DFT results

Cs2PtF4Cl2 (I4/mmm), +1% uniaxial strain along [001]; MN12-SX; computed bandgap energy 3.85 eV
InGa₃Te₃Se (P3m1, No. 156), (0001) in-plane biaxial strain of +1.5%; HSE06+D3; computed bandgap energy 0.96 eV
Rb₂HfBr₆ (Fm3̄m, No. 225), in the Rb₂HfCl₆ lattice; DD-r2SCANH; computed bandgap energy 5.27 eV
CdI2-type VI2 (P-3m1), -3% uniaxial strain along [1-100]; DFT-LDA; computed bandgap energy 0.60 eV